1. FeRhGe (P-62m), +4.5% shear strain between [11-20] and [1-100]: LAK magnetic moment 1.02 μB/atom
2. Ta2V2CN3 (P3m1): SCAN density of states within about 0.2 eV of the Fermi level 0.367 states/eV per atom
3. SrFePt (Imma), -1.2% uniaxial strain along [100]: PET-OMat-S (machine-learned potential) volume 19.5 Å³/atom
4. Sn2ZrTiO6 (Pmm2), on the lattice of Pb2ZrTiO6: PBEsol mean distance to the nearest neighbour 2.004 Å, mean distance from the Sn site to its 8 nearest neighbours 2.649 Å
5. cubic zinc sulfide, +2% uniaxial strain along [111]: PBEsol energy relative to the unstrained cell 2.715 meV/atom, uniaxial stress, positive in tension 2.417 GPa
6. BaZrSb6 (C2/m), +2.4% biaxial strain in the (001) plane, other dimensions held: PET-MAD-S 1.6 (machine-learned potential) energy relative to the unstrained cell 7.855 meV/atom, mean in-plane stress, positive in tension 1.569 GPa
7. FeTaSe4 (P-6m2), spins ferromagnetic: r2SCAN+rVV10 (remark: doubtful) formation energy -0.55 eV/atom
8. Lu2ScInN4 (I-4m2): LAK volume 13.1 Å³/atom